First-principles data

MnFe3 (space group R-3m)
functional: MEAM (force field)
lowest zone-center optical phonon frequency (negative if imaginary): 90.65 1/cm

Sr₂PdI (space group P2₁/m, No. 11)
functional: PET-OMat-S (machine-learned potential)
lowest zone-center optical phonon frequency (negative if imaginary): 46.50 1/cm

ScGaO$_3$ (space group #148)
functional: MACE-MPA-0 (machine-learned potential)
lowest zone-center optical phonon frequency (negative if imaginary): 162.8 1/cm

NbCu$_3$ (space group #225)
functional: PET-OMAD-S (machine-learned potential)
lowest zone-center optical phonon frequency (negative if imaginary): 166.4 1/cm

Ta$_2$VN$_3$ (space group #174)
functional: PET-OMat-S (machine-learned potential)
lowest zone-center optical phonon frequency (negative if imaginary): 149.6 1/cm

PdHgCu$_3$ (space group #15)
functional: MACE-MPA-0 (machine-learned potential)
lowest zone-center optical phonon frequency (negative if imaginary): 28.76 1/cm

HfZr (space group #187), +2% biaxial strain in the (0001) plane
functional: SevenNet-l3i5 (machine-learned potential)
lowest zone-center optical phonon frequency (negative if imaginary): 72.31 1/cm

Nb$_{11}$Mo (space group #71)
functional: PET-MAD-S 1.6 (machine-learned potential)
lowest zone-center optical phonon frequency (negative if imaginary): 94.27 1/cm

Ru$_3$CoPtNi (space group #99)
functional: SevenNet-l3i5 (machine-learned potential)
lowest zone-center optical phonon frequency (negative if imaginary): 65.85 1/cm

Sc$_2$Mn$_4$SiGeC$_2$ (space group #38)
functional: PET-OMat-S (machine-learned potential)
lowest zone-center optical phonon frequency (negative if imaginary): 138.9 1/cm

rubidium azide (space group #166)
functional: PBEsol
lowest zone-center optical phonon frequency (negative if imaginary): 115.8 1/cm
mean high-frequency relative permittivity: 2.237
long-wavelength refractive index n$_∞$ averaged over polarisation directions: 1.496
birefringence Δn (n$_e$ − n$_o$): 0.368

HfIrSi$_5$ (space group #123)
functional: PBEsol
lowest zone-center optical phonon frequency (negative if imaginary): -151.4 1/cm

B2Al3As4Sb (space group Imm2)
functional: PET-OMat-S (machine-learned potential)
lowest zone-center optical phonon frequency (negative if imaginary): 62.45 1/cm

PtAu$_3$Pd$_3$Al (space group #15)
functional: r²SCAN
lowest zone-center optical phonon frequency (negative if imaginary): 29.18 1/cm

Pt$_2$Ga (space group #194)
functional: PET-OMat-S (machine-learned potential)
lowest zone-center optical phonon frequency (negative if imaginary): 30.49 1/cm

C5FeO5 (space group C2/c), at 4.5 GPa
functional: PET-OMAD-S+D3(BJ) (machine-learned potential)
lowest zone-center optical phonon frequency (negative if imaginary): 50.15 1/cm